Simulation summary

| formula | space group | functional | result |
|---|---|---|---|
| IrBiSr₂O₆ | C2/m, monoclinic | PBEsol+DMFT at 600 K, paramagnetic | instantaneous on-site magnetic moment m_inst (DMFT) 1.867 μB; long-time local moment from DMFT 1.39 μB; energy gap from paramagnetic DMFT 0.0 eV |
| Sr2BiRuO6 | C2/m | PBEsol+DMFT at 600 K, paramagnetic | instantaneous on-site magnetic moment m_inst (DMFT) 2.773 μB; long-time local moment from DMFT 2.47 μB; energy gap from paramagnetic DMFT 0.8 eV |
| K2NiF4-type CoSr₂O₄ | - | r2SCAN+DMFT at 600 K, paramagnetic | instantaneous on-site magnetic moment m_inst (DMFT) 1.52 μB |
| GdTiO3 | Pnma | r2SCAN+DMFT at 600 K, paramagnetic | instantaneous on-site magnetic moment m_inst (DMFT) 1.306 μB; long-time local moment from DMFT 0.90 μB |
| MnCoN₂ | R3̄m, rhombohedral | r2SCAN+DMFT at 600 K, paramagnetic | instantaneous on-site magnetic moment m_inst (DMFT) 3.331 μB; long-time local moment from DMFT 3.10 μB; energy gap from paramagnetic DMFT 0.0 eV |